amorphous SiO2 surface with an OH density of 4.1 nm⁻², reaction C3H9Si* + H2 → C3H10Si + H* at a full inhibitor layer of hexamethyldisilazane (bound by SiMe3(NHSiMe3) + H* → SiC3H9* + SiC3H11N; 2.8 per nm²), 1.45 nm² supercell by r²SCAN+rVV10 (remark: this method missed its lab check on layers' densities and losses; one patch of a glass that a learned potential made; the slab has a lower form) => activation barrier (from the adsorbed state) 2.48 eV, transition-state energy (relative to the separated reactants) 2.46 eV, reaction energy (from the separated reactants to the adsorbed products) 0.84 eV, reaction energy (from the separated reactants to the separated products) 1.23 eV, desorption energy of the gaseous product 0.39 eV